- trigonal VMo₂TaS₈ (#156): HSE06 hybrid DFT (remark: doubtful: it includes the strain energy of another functional's geometry) formation energy -1.0 eV/atom